Compound	Space group	Case	Theory	Remark	Formation energy [eV]
Rh6In3B2Sn2	P-62m	Va_{Sn}^×, 26-atom simulation cell, with respect to the elemental phases	hybrid DFT (HSE06)	doubtful: it includes the strain energy of another functional's geometry	3.65